Simulation summary

crystal & case & theory & remark & result \\
\hline
a bilayer of ZrSSe (Se-Zr-S from the bottom) on ZrSSe (S-Zr-Se from the bottom) in AbC AcB stacking & sites lettered from the bottom, anions in capitals & rev-vdW-DF2 & not checked against measurements & out-of-plane potential difference (top minus bottom, in vacuum) 93.9 mV; rigid-layer shear mode frequency 15.9 cm-1; rigid-layer breathing mode frequency 35.5 cm-1; mean on-site electrostatic potential of the top layer with respect to that of the bottom layer 79.7 mV \\
a bilayer of MoSSe (S-Mo-Se from the bottom) on MoSSe (Se-Mo-S from the bottom) in AbA BcB stacking & under a vertical pressure of 4 GPa, sites lettered from the bottom, anions in capitals & rev-vdW-DF2 & not checked against measurements & out-of-plane potential difference (top minus bottom, in vacuum) -126.7 mV; rigid-layer shear mode frequency 30.6 cm-1; rigid-layer breathing mode frequency 53.3 cm-1; VB splitting at K (top two bands) 135 meV; mean on-site electrostatic potential of the top layer with respect to that of the bottom layer -123.8 mV \\
HfSSe/ZrS$_{2}$ van der Waals bilayer midway between AbC AcB and AbC BaC stacking, upper HfSSe layer with S facing ZrS$_{2}$, Se facing vacuum and Hf in between & stacking order: bottom → top, anions: uppercase, in-plane lattices: strained to match & optB86b-vdW & not checked against measurements & out-of-plane potential difference (top minus bottom, in vacuum) 22.7 mV \\
bilayer of GaSe-type Ga2SeTe (Se-Ga-Ga-Te from the bottom) midway between AbbA BccB and AbbA CaaC stacking & bottom-up stacking notation, uppercase anions & rev-vdW-DF2 & not checked against measurements & out-of-plane potential difference (top minus bottom, in vacuum) 675.6 mV \\